Calculated properties

We ran DFT (PBEsol) on Sc4AgPb (P-6m2) and found that its E_f is -0.27 eV/atom.